Calculated properties

r²SCAN predicts that YAgSe<sub>2</sub> (space group #19) has a total magnetic moment per atom of 0.00 Bohr magnetons per atom.
r2SCAN+rVV10 predicts that TlDyP<sub>2</sub>Se<sub>6</sub> (space group #4) (remark: without LO-TO splitting) has a highest optical phonon frequency at Γ of 505 cm-1.
r2SCAN+rVV10 gives CsTa(PO4)2 (space group P2_1/m, no. 11) a calculated E<sub>g</sub> of 3.55 eV.
a learned potential, harmonic, on a structure that the potential relaxed and DFT didn't gives TcRhSb2 (space group P21/c) (element: Sb) a lowest zone-center optical phonon frequency (MLIP, imaginary shown as negative) of 37 cm-1, a MLIP highest zone-center phonon frequency without the non-analytical correction of 256 cm-1, a lowest phonon frequency at cell-doubling wavevectors from a machine-learning potential (negative if imaginary) of 43 cm-1, a frequency of the most unstable phonon mode with a machine-learned interatomic potential (negative, or 0 if all modes are stable) of 0 cm-1, a highest phonon frequency from a machine-learned interatomic potential of 256 cm-1 and a MLIP-predicted mean phonon wavenumber of 154 cm-1.
r²SCAN gives LiLa<sub>2</sub>N<sub>6</sub> (space group #12) a calculated E<sub>g</sub> of 0.00 eV.
r²SCAN gives Li<sub>3</sub>Pd<sub>2</sub>Cu (space group #164) a calculated E<sub>g</sub> of 0.00 eV.
HSE06, changed by as much as spin-orbit coupling changes PBE's predicts that LiZr<sub>2</sub>N<sub>3</sub> (space group #12) (gap: HSE06, wavelength: 589, thickness: 500) has a calculated energy gap including spin-orbit interaction of 1.47 eV.
r2SCAN's bands fitted to HSE06's (with spin-orbit coupling) gives YP<sub>5</sub> (space group #11) (temperature: 300, bands: hse06, carriers: holes, doping: 19) an energy gap E<sub>g</sub> of the band structure used, at the HSE06+SOC level of 0.70 eV.